{"compound": "baddeleyite-type hafnium oxide", "system": "W_Hf–V_O center, on the O site with 3 Hf neighbours at a mean 2.08 Å, net spin 3 μB at charge -1 and 2 μB at charge -2", "method": "HISS + one-dimensional multiphonon theory with HSE06 coupling", "remark": "the spin is unsure; the carrier changes its orbital on the way; from an extrapolated curve; other routes probably dominate; such values missed their lab check badly, and real capture can be far faster", "direct non-radiative multiphonon capture cross-section for electrons at room temperature, defect initially in charge state -1 [cm²]": 1.5e-18}